Q: What does RPBE//rev-vdW-DF2 give for the reaction cyclo[CCH2CHCHCCH2CHCH]* → cyclo[CCH2CHCHCCHCHCH]* + H* on Rh(100)?
A: The barrier height from the adsorbed reactant to the transition state is 0.63 eV.

Q: What does r2SCAN+rVV10//rev-vdW-DF2 give for the dissociation of adsorbed CH into C and H adatoms on Ir(111) with 9.7 preadsorbed O atoms per nm² (supercell area of 1.03 nm²) (remark: the same calculation in rev-vdW-DF2 missed its lab check on clean surfaces' barriers; the layer rearranges into a higher form than its reference, and a lower one may exist; the barrier may be too high, as the path starts above the reactants' lowest state; the search may have missed a lower arrangement of the layer)?
A: The barrier height from the adsorbed reactant to the transition state is 1.58 eV and the reverse Ea relative to isolated adsorbed products is 0.12 eV.